- unsupported (100) nanosheet comprising 6 cationic layers of orthorhombic Pca21-ZrO2, polar axis along c, 2 HCl adsorbed on each surface per 26 Å² cell: one-shot HSE06 on r²SCAN+rVV10 orbitals and geometries (remark: not checked against measurements) surface energy σ (mean of both faces, relative to the crystal and free HCl at 0 K) -0.01 J m⁻², formation energy relative to monoclinic P21/c bulk and gas-phase HCl at 0 K 59.9 meV per cation, ΔE_bulk of the parent phase relative to the m-phase (P21/c) 62.4 meV per cation, [E(slab + n HCl) − E(bare slab) − n E(HCl)]/n -1.110 eV
- freestanding (100)-oriented monoclinic Hf0.5Zr0.5O2 (P21/c) thin film with a thickness of 2 cation layers, layered order with Hf and Zr each on every other plane, no surface passivation: r²SCAN+rVV10 (remark: not checked against measurements) surface energy σ (mean of both faces) 1.92 J m⁻², energy above the bulk monoclinic (P21/c) polymorph 1641.1 meV per cation, absolute vacuum-level difference between the two surfaces 0.00 eV
- unsupported (100) nanosheet comprising 8 cationic layers of t-HfO2 (P42/nmc), orientation given for a 3.6 × 3.6 × 5.2 Å bulk cell, each surface carrying 1 adsorbed HCl per 37 Å²: r²SCAN+rVV10 (remark: not checked against measurements) surface energy σ (mean of both faces, relative to the crystal and free HCl at 0 K) 0.75 J m⁻², formation energy relative to monoclinic P21/c bulk and gas-phase HCl at 0 K 342.1 meV per cation, ΔE_bulk of the parent phase relative to the m-phase (P21/c) 127.8 meV per cation